Calculated properties

r²SCAN run on rhombohedral BaCaAu4Sn2 in #166 finished: CIE 1976 lightness = 85, a* value = 1, CIE 1976 b* coordinate = 4, CIELAB chroma C* = 5
r²SCAN+U+rVV10 run on monoclinic Mn(SO4)2 in #12 finished: single-crystal elastic constant C46 = -2.2 GPa